{"compound": "RaPbGe", "space_group": "Pnma", "method": "DFT-r2SCAN", "formation energy per atom [eV per atom]": -0.51}
{"compound": "(B4P5H20)(BF4)", "space_group": "P1, #1", "system": "(011) slab", "method": "DFT-r2SCAN", "γ_surf [J/m^2]": 0.12}